First-principles data

- spinel Co$_3$O$_4$: DFT-HSE06 magnetic moment 0.00 μB per atom